Q: What does r²SCAN give for niobium cobalt boride (Nb2CoB2) (space group Immm)?
A: The bulk modulus is 260 GPa.

Task: estimate the r²SCAN+U result for Cr3K2Cl2F6 (space group P21/c).
Answer: bulk modulus 40 GPa

Task: estimate the r²SCAN result for TiCoAl intermetallic (space group P-62m).
Answer: bulk modulus 149 GPa

Q: What does r²SCAN give for TiRu5Ga4 intermetallic (space group P4/mmm)?
A: The bulk modulus is 226 GPa.